{"compound": "RhMgTlI6", "space_group": "P312, no. 149", "method": "PET-MAD-S 1.6 (machine-learned potential)", "formation energy [eV/atom]": -0.8}
{"compound": "CuIrTi4", "space_group": "P4/mmm, no. 123", "method": "PBEsol", "formation energy [eV/atom]": -0.4}
{"compound": "AuSb", "space_group": "P2_1/m, no. 11", "method": "PBEsol", "formation energy [eV/atom]": -0.1}
{"compound": "Al3Ir3ZrHf2Mg3", "space_group": "Imm2, no. 44", "method": "HSE06", "formation energy [eV/atom]": -0.8}
{"compound": "GaZr2C MAX phase", "method": "r²SCAN", "formation energy [eV/atom]": -0.9}
{"compound": "SnAgLu2", "space_group": "Fm-3m, no. 225", "method": "PET-OMat-S (machine-learned potential)", "formation energy [eV/atom]": -0.5}
{"compound": "ZrAlSb2", "space_group": "Amm2", "method": "LDA", "remark": "doubtful: it includes the strain energy of another functional's geometry", "formation energy [eV/atom]": -0.5}
{"compound": "Rb2AuBr3Cl", "space_group": "Amm2", "method": "r2SCAN+rVV10", "formation energy [eV/atom]": -1.4}
{"compound": "AlNaRb2H6", "space_group": "Fm-3m, no. 225", "method": "SevenNet-0 (machine-learned potential)", "formation energy [eV/atom]": -0.3}
{"compound": "ScSbNi2O6", "space_group": "R3, no. 146", "method": "SCAN+rVV10", "remark": "not the ground state; doubtful: it includes the strain energy of another functional's geometry", "formation energy [eV/atom]": -2.2}
{"compound": "In4Co", "space_group": "Pm-3m, no. 221", "method": "r²SCAN", "formation energy [eV/atom]": 0.1}
{"compound": "Ni3In2Bi", "space_group": "P6/mmm", "method": "AM05", "formation energy [eV/atom]": -0.1}
{"compound": "BeHgS2", "space_group": "Cm", "method": "r²SCAN", "formation energy [eV/atom]": -0.7}
{"compound": "Bi2LaLi3", "space_group": "P-3m1, no. 164", "method": "PBEsol", "formation energy [eV/atom]": -0.8}
{"compound": "LaBaN", "space_group": "P4/nmm, no. 129", "method": "BLYP", "formation energy [eV/atom]": -0.9}
{"compound": "AlLaB2O6", "space_group": "R-3, no. 148", "method": "SevenNet-0 (machine-learned potential)", "formation energy [eV/atom]": -3.0}
{"compound": "CoRuScP2", "space_group": "I-4m2, no. 119", "method": "PBEsol", "formation energy [eV/atom]": -1.0}
{"compound": "Ag6SrF8", "space_group": "R-3, no. 148", "method": "PBEsol", "formation energy [eV/atom]": -1.4}
{"compound": "ReLaSi2", "space_group": "Cmcm, no. 63", "method": "HSE06", "formation energy [eV/atom]": -0.6}
{"compound": "AuRbSe2O8", "space_group": "P-1, no. 2", "method": "WC", "remark": "doubtful: it includes the strain energy of another functional's geometry", "formation energy [eV/atom]": -0.7}
{"compound": "TlSrClBr2", "space_group": "P2_1/m, no. 11", "method": "vdW-DF3-opt1", "formation energy [eV/atom]": -2.0}
{"compound": "W4TaN5", "space_group": "P-6m2", "method": "HSE06", "formation energy [eV/atom]": -0.3}
{"compound": "InSc5N6", "space_group": "P2/m, no. 10", "method": "PBEsol", "formation energy [eV/atom]": -1.7}
{"compound": "PtMnBr6", "space_group": "R-3, no. 148", "method": "PBEsol", "remark": "not the ground state", "formation energy [eV/atom]": -0.5}